Computed values

Ti2Ni3 [Cmcm], (001)-oriented surface, 4.3 Å film | HSE06 | near-Fermi-level density of states (DOS, window half-width ≈ 0.2 eV) 0.637 states/eV per atom
BaTiPt [P4/nmm] | PBEsol | near-Fermi-level density of states (DOS, window half-width ≈ 0.2 eV) 1.159 states/eV per atom | modulus of rigidity (Hill average) 20.58 GPa | VRH Young's modulus 54.46 GPa | C11 106.6 GPa | C12 42.39 GPa | C13 35.49 GPa
TaFeSi [Pnma], (100)-oriented surface, 9.2 Å film | HSE06 | near-Fermi-level density of states (DOS, window half-width ≈ 0.2 eV) 0.309 states/eV per atom | degree of spin polarisation around E_F 9.59 % | highest spin moment of any atom 2.985 μB
MnS2 (manganese disulphide) [P63mc], isolated sheet, 1 layer | rev-vdW-DF2 | near-Fermi-level density of states (DOS, window half-width ≈ 0.2 eV) 0.403 states/eV per atom | degree of spin polarisation around E_F -30.03 % | highest spin moment of any atom 2.704 μB